Task: estimate the DFT (PBEsol) result for the band of the C-C stretch of CH bonded to two C and Ru (the lower in wavenumber of 2 such; one mode per cell) at the reacting site after the step O-H* + RuCpEt(CO)2 → O-Ru(C5H5)(CO)2* + C2H6 on hydroxylated α-cristobalite SiO$_2$(101) (single silanols, 4.9 OH/nm²) (cell area 1.6 nm²) (remark: the product may have lower forms).
Answer: d$_{avg}$ of the bonds involved in the stretching mode 1.430 Å

Task: estimate the DFT (PBEsol) result for the band of the antisymmetric C-H stretch of CH3 bonded to Ir (2 modes per cell) at the reacting site after the step SiMe3* → SiMe2* + Me* (earlier: SiMe3(NMe2) dissociates at its bond to NMe2) on clean (111) surface of iridium (cell area 1.0 nm²) (remark: the product may have lower forms).
Answer: d$_{avg}$ of the bonds involved in the stretching mode 1.102 Å

Task: estimate the r2SCAN+rVV10 result for the band of the symmetric Mo-O stretch of O bonded to Mo and Ti (one mode per cell) at the reacting site after the step MoO2Cl* → MoO2* + Cl* (earlier: MoO2Cl2 dissociates at its bond to Cl) on bare anatase (101) face of TiO$_2$ (cell area 1.2 nm²) (remark: the product may have lower forms).
Answer: d$_{avg}$ of the bonds involved in the stretching mode 1.799 Å, Cartesian IFC between the bonded atoms in the bond direction 27.8 eV/Å² and relative weight of the specified vibration in the band 75 %

Q: What does r2SCAN+rVV10 give for the band of the symmetric N-H stretch of NH2 bonded to Si (one mode per cell) at the reacting site after the step N-H* + HfI4 → N-HfI3* + HI on β-Si$_3$N$_4$(0001) functionalized with NH$_2$ at 6.0/nm² and NH at 6.0/nm² (cell area 1.5 nm²) (remark: the product may have lower forms)?
A: The d$_{avg}$ of the bonds involved in the stretching mode is 1.012 Å and the Cartesian IFC between the bonded atoms in the bond direction is 41.6 eV/Å².

Task: estimate the rev-vdW-DF2 result for the band of the antisymmetric Ru-C stretch of CH bonded to two C and Ru (mixed with the skeletal bend at CH bonded to two C and Ru; 2 modes per cell) at the reacting site after the step RuCp2 → C10H9Ru* + H* (RuCp2 dissociates at a C-H bond of a ring) on clean (0001) surface of ruthenium (cell area 1.0 nm²) (remark: the product may have lower forms).
Answer: d$_{avg}$ of the bonds involved in the stretching mode 2.188 Å

Task: estimate the DFT (PBEsol) result for the band of the Hf-O stretch of OH bonded to Hf (3 modes per cell) on hydroxylated ($\bar{1}$11) face of monoclinic-phase HfO$_2$ with singly coordinated OH at 2.3 nm⁻² and bridging OH at 2.3 nm⁻² (cell area 1.3 nm²).
Answer: d$_{avg}$ of the bonds involved in the stretching mode 2.049 Å

Task: estimate the rev-vdW-DF2 result for the band of the Ge-S stretch of S bonded to Ge and Mo (one mode per cell) at the reacting site after the step S-H* + MoO2Cl2 → S-MoO2Cl* + HCl on Ge(100)-2×1 saturated with one SH and one H per dimer (SH groups aligned on one side of the row) (cell area 1.3 nm²) (remark: the product may have lower forms).
Answer: d$_{avg}$ of the bonds involved in the stretching mode 2.322 Å

Q: What does DFT (PBEsol) give for the band of the Si-O stretch of OH bonded to Si (mixed with the bend of OH bonded to Si; motion of the slab's own bonds; 9 modes per cell) at the reacting site after the step O-H* + HfCl4 → O-HfCl3* + HCl on OH-functionalized 4H-SiC(0001) with one group per top-layer Si atom (cell area 1.0 nm²) (remark: an idealized termination; the product may have lower forms)?
A: The d$_{avg}$ of the bonds involved in the stretching mode is 1.657 Å.

Task: estimate the r2SCAN+rVV10 result for the band of the symmetric C-H stretch of CH3 bonded to N (2 modes per cell) at the reacting site before the step SiMe3* → SiMe2* + Me* (earlier: SiMe3(NMe2) dissociates at its bond to NMe2) on bare Al(111) (1.1 nm² cell).
Answer: d$_{avg}$ of the bonds involved in the stretching mode 1.097 Å and Cartesian IFC between the bonded atoms in the bond direction 28.5 eV/Å²

Q: What does DFT (PBEsol) give for the band of the antisymmetric N-C stretch of CH3 bonded to N (mixed with the rock of CH3 bonded to N; the lower in wavenumber of 2 such; one mode per cell) at the reacting site after the step N-H* + Hf(NMe2)4 → N-Hf(NMe2)3* + HNMe2 on AlN(10$\bar{1}$0) with NH$_2$ and H coadsorbed one per site on all first-layer Al and N atoms respectively (cell area 0.9 nm²) (remark: the product may have lower forms)?
A: The d$_{avg}$ of the bonds involved in the stretching mode is 1.448 Å.

Q: What does rev-vdW-DF2 give for the band of the O-H stretch of hydrogen-bonded OH bonded to three Al (one mode per cell) at the reacting site before the step O-H* + HfCl4 → O-HfCl3* + HCl on amorphous Al2O3 with 7.2 OH per nm² (1.1 nm² cell) (remark: one small patch, and a learned potential made the glass; other bonds also changed, which the equation doesn't show)?
A: The d$_{avg}$ of the bonds involved in the stretching mode is 1.069 Å.

Task: estimate the rev-vdW-DF2 result for the band of the Ga-O stretch of O bonded to Al and Ga (mixed with the Al-O stretch of O bonded to Al and Ga; one mode per cell) at the reacting site after the step AlMe2* → AlMe* + Me* (earlier: AlMe3 monomer dissociates at its bond to Me) on bare amorphous InGaZnO$_4$ (cell area 1.2 nm²) (remark: one small patch, and a learned potential made the glass; the product may have lower forms).
Answer: d$_{avg}$ of the bonds involved in the stretching mode 1.801 Å

Q: What does DFT (PBEsol) give for the band of the Si-C stretch of CH3 bonded to Si (one mode per cell) at the reacting site after the step SiH3CH3(g) → SiH2CH3* + H* (at the two atoms of one dimer (bare Si and bare Si)) on clean (2 × 1) Si(001) surface (cell area 2.4 nm²) (remark: the product may have lower forms)?
A: The d$_{avg}$ of the bonds involved in the stretching mode is 1.874 Å.

Q: What does DFT (PBEsol) give for the band of the symmetric Mo-C stretch of CH bonded to two C and Mo (mixed with the symmetric Mo-C stretch of CH bonded to two C and two Mo; one mode per cell) at the reacting site after the step C5H5* → C5H4* + H* (earlier: Cp is adsorbed alone) on clean (110) surface of molybdenum (cell area 1.1 nm²) (remark: the product may have lower forms)?
A: The d$_{avg}$ of the bonds involved in the stretching mode is 2.291 Å.

Task: estimate the DFT (PBEsol) result for the band of the N-C stretch of C bonded to two C and N (mixed with the C-C stretch of CH bonded to two C; one mode per cell) at the reacting site after the step aniline → NHPh* + H* (aniline dissociates at a bond to H) on clean (111) surface of copper (cell area 0.9 nm²) (remark: the product may have lower forms).
Answer: d$_{avg}$ of the bonds involved in the stretching mode 1.404 Å

Q: What does r2SCAN+rVV10 give for the band of the O-H stretch of weakly hydrogen-bonded OH bonded to three La (the higher in wavenumber of 2 such; 2 modes per cell) at the reacting site after the step O-H* + HfCl4 → O-HfCl3* + HCl on hydroxylated (0001) face of La$_2$O$_3$ in the hexagonal phase with an areal density of 10.0 OH per nm² (cell area 1.2 nm²) (remark: one of several forms of this termination; the product may have lower forms)?
A: The d$_{avg}$ of the bonds involved in the stretching mode is 0.963 Å, the Cartesian IFC between the bonded atoms in the bond direction is 48.9 eV/Å² and the d$_{HB}$(H···Cl) is 2.50 Å.

Q: What does r2SCAN+rVV10 give for the band of the Hf-O stretch of O bonded to two Ga and Hf (mixed with the Ga-O stretch of O bonded to two Ga and Hf; skeletal bend at Ga bonded to five O; one mode per cell) at the reacting site after the step HfCl4 → HfCl3* + Cl* on bare β-Ga2O3(010) (1.4 nm² cell) (remark: other bonds also changed, which the equation doesn't show; the product may have lower forms)?
A: The d$_{avg}$ of the bonds involved in the stretching mode is 2.016 Å, the Cartesian IFC between the bonded atoms in the bond direction is 12.7 eV/Å² and the relative weight of the specified vibration in the band is 45 %.